crystal & system & method & remark & result \\
\hline
reaction N2H4* → 2 NH2* on Ru(0001) precovered with 3.1 Me-amd per nm² & 1.59 nm² cell, Me-amd: N,N'-dimethylacetamidinate & harmonic transition-state theory on optB88-vdW//rev-vdW-DF2 & the same calculation in rev-vdW-DF2 missed its lab check on clean surfaces' barriers; any barrier to entering the layer is left out & log10 of the reaction probability per collision from the gas (300 °C, if the layer doesn't block it) -2.6 \\
reaction Ir(CH2CHCHCH2)(Cp)* → Ir(cyclo[CCHCHCHCH])(CH2CHCHCH2)* + H* on Ir(100) & - & harmonic transition-state theory on RPBE//rev-vdW-DF2 & - & log10 of the reaction probability per collision from the gas (300 °C) -8.4 \\
elementary step CH3OH* → CH3O* + H* on Rh(111) precovered with 1.9 cyclopentadienyl groups per nm² & 1.57 nm² cell & harmonic transition-state theory on rev-vdW-DF2 & this method missed its lab check on clean surfaces' barriers; any barrier to entering the layer is left out & log10 of the reaction probability per collision from the gas (300 °C, if the layer doesn't block it) -3.4 \\
the reaction CH3CH2I* → CH3CHI* + H* on Mo(110) precovered with 2.3 acac per nm² & 1.75 nm² cell, acac: acetylacetonate & harmonic transition-state theory on r²SCAN+rVV10//rev-vdW-DF2 & the same calculation in rev-vdW-DF2 missed its lab check on clean surfaces' barriers; the layer has a lower arrangement that the search missed; any barrier to entering the layer is left out & log10 of the reaction probability per collision from the gas (300 °C, if the layer doesn't block it) -2.5 \\